compound & system & method & remark & result \\
\hline
a-SiO2 slab with 4.1 surface OH per nm² & reaction O-H* + Ru(tmm)(CO)3 → O-Ru(CO)3(tmm·H)* (Ru(tmm)(CO)3 = tricarbonyl(trimethylenemethane)ruthenium) at a full inhibitor layer of 1,3-dimethylimidazol-2-ylidene (bound by IMe + H* → C5H9N2*; 0.7 per nm²), lateral cell area 1.45 nm², under 10 Pa of gas & transition-state theory on HSE06-D3(BJ)//r2SCAN+rVV10 & not checked against measurements; one patch of a glass that a learned potential made; the product can fall back, so it assumes a further step that takes 1 s; the slab has a lower form; with estimated vibrations & log₁₀ of the net reaction rate per surface site (s⁻¹) at 150 °C, side reactions ignored -9.7; log₁₀ of the net reaction rate per surface site (s⁻¹) at 250 °C, side reactions ignored -10.5; log₁₀ of the net reaction rate per surface site (s⁻¹) at 350 °C, side reactions ignored -11.1 \\
amorphous Si3N4, surface groups: 4.3 NH2/nm² + 4.3 NH/nm² & reaction Ru(dmbd)(CO)3 → Ru(dmbd)(CO)2* + CO (Ru(dmbd)(CO)3 = tricarbonyl(2,3-dimethylbutadiene)ruthenium), lateral cell area 1.16 nm², under 10 Pa of gas & transition-state theory on rev-vdW-DF2//r2SCAN+rVV10 & this method missed its lab check on sticking probabilities; its edge-sharing tetrahedra may be unusually reactive; one patch of a glass that a learned potential made; the slab has a lower form & log₁₀ of the net reaction rate per surface site (s⁻¹) at 150 °C, side reactions ignored -13.3; log₁₀ of the net reaction rate per surface site (s⁻¹) at 250 °C, side reactions ignored -10.9; log₁₀ of the net reaction rate per surface site (s⁻¹) at 350 °C, side reactions ignored -9.2; log₁₀ of the net reaction rate per surface site (s⁻¹) at 450 °C, side reactions ignored -7.9 \\